Calculated properties

crystal & space group & expt. & functional & remark & energy of formation [eV per atom] \\
\hline
Mg2AuN & R-3m & - & r2SCAN & - & -0.70 \\
Mo$_2$NiGa intermetallic & F$\bar{4}$3m, #216 & - & LDA & - & 0.08 \\
Lu$_2$C$_3$N$_6$ & C2/m, #12 & - & optB88-vdW & - & -0.97 \\
potassium barium vanadium oxide (KBaV$_2$O$_6$) & Fm$\bar{3}$m, #225 & - & HSE06 & - & -2.41 \\
calcium thallium oxide (CaTl$_2$O$_2$) & R$\bar{3}$m, #166 & - & r2SCAN+D3(BJ) & - & -1.77 \\
Pb$_2$SSe & C2/m, #12 & - & PET-OMAD-S (machine-learned potential) & - & -0.54 \\
aluminum oxide (Al$_2$O$_3$) & R3m, #160 & Al2O3 (α, R-3c): formation enthalpy -1669.8 kJ/mol, or -3.4613 eV/atom (298 K) & PBEsol & - & -3.00 \\
lutetium scandium boride (LuSc$_3$B$_8$) & P6/mmm, #191 & - & r2SCAN+SOC & - & -0.88 \\
Au$_4$Al$_3$ intermetallic & I4/mmm, #139 & - & HSE06 & - & -0.38 \\
ordered ZnS$_{0.25}$Se$_{0.25}$Te$_{0.5}$ & R3m & - & PBEsol & - & -0.51 \\
Ti$_3$MoRu$_2$ intermetallic & Cmmm, #65 & - & r2SCAN+SOC & - & -0.58 \\
HfNb3P2 & I4mm & - & PBEsol & - & -0.86 \\
Hf$_3$Ru$_6$InGa$_2$ intermetallic & Immm, #71 & - & r2SCAN & - & -0.58 \\
Mg$_3$Pd$_2$AuGa$_3$ intermetallic & P$\bar{6}$2m, #189 & - & OFR2 & doubtful: it includes the strain energy of another functional's geometry & -0.49 \\
Be$_5$Co intermetallic & F$\bar{4}$3m, #216 & - & PBEsol & - & -0.19 \\
cadmium molybdenum nitride (CdMoN$_2$) & P6$_3$/mmc, #194 & - & HSE06 & - & -0.01 \\
ScZr$_2$PdCu$_2$Al$_3$ & Amm2, #38 & - & r2SCAN+D3(BJ) & - & -0.61 \\
Ba$_2$Y$_2$Zn$_3$Ag$_5$ intermetallic & P1, #1 & - & r2SCAN+SOC & doubtful: it includes the strain energy of another functional's geometry & -0.24 \\
copper nickel iodide (Cu$_2$NiI$_4$) & I$\bar{4}$2m, #121 & - & PBEsol & - & -0.27 \\
Ge$_7$C$_9$ & P3m1, #156 & - & PBEsol & - & 0.67 \\
In$_3$Se$_2$SF$_3$ & R32, #155 & - & PBEsol & - & -1.24 \\
lithium indium fluoride (LiIn$_4$F$_5$) & I4/m, #87 & - & r2SCAN & - & -2.06 \\
niobium vanadium molybdenum oxide (NbVMoO$_8$) & Cm, #8 & - & r2SCAN & - & -2.43 \\
ScPtSn & F-43m & - & LDA & - & -1.06 \\